vdW-DF2 gives Mg2PbGeP2As2 (C2, #5) a Debye temperature (elastic) of 260.2 K.
AM05 predicts that Zn2Si (Fm-3m) (remark: doubtful) has a density of states within about 0.4 eV of the Fermi energy of 0.264 states/eV per atom.
MACE-MPA-0 (machine-learned potential) predicts that Si5C (P3m1, #156) (at p = 2 GPa) has a lowest ω_opt(Γ) (< 0 if imaginary) of 92.65 cm^-1.
GGA-PBEsol predicts that CuTlGeS4 (I-4, #82) has a bulk elastic modulus of 37 GPa.
HSE predicts that 2H-WTe2 has a theoretical energy band gap of 1.26 eV. Experiment gives WTe2 (1T') a band gap of 0.06 eV (monolayer, film, epitaxial, approximate, spin-orbit gap, STS and ARPES).
PET-OMat-S (machine-learned potential) predicts that CoCu2 (C2/m) has a mean atomic volume of 11.6 Å³/atom.
GGA-PBEsol predicts that Eu2PdCuP2 (P-6m2, #187) has a bulk elastic modulus of 90 GPa.
HISS predicts that RhCdAuZn3 (I4/mmm, #139) has a theoretical energy band gap of 0.00 eV.